First-principles data

Formula, Space group, System, Method, Lowest optical-branch frequency at the BZ center (negative for an imaginary mode) [cm^-1]
HgIn2SeTe3, P1, -, PBEsol, 38.09
HfZr2Co3Zn3In3, Imm2, "+1.5% biaxial strain in the (001) plane, other dimensions held", PBEsol, 40.36
SnGe₂Pb₂, Imm2, -, PET-MAD-S 1.6 (machine-learned potential), 19.43
YNiP, P6₃/mmc, -, HSE06, 126.9
Ti₂TaAl₃, P2/m, -, MACE-MPA-0 (machine-learned potential), 97.83
galena (lead monosulfide), Fm3̄m, uniaxial strain ε = +0.5% along [110], optB88-vdW, 31.82
Sc₂Ni₂Ge, Immm, ε_biax = +3% in the (010) plane, HSE06, 119.0
RbBiIn2I6, R3, -, MACE-MPA-0 (machine-learned potential), 19.07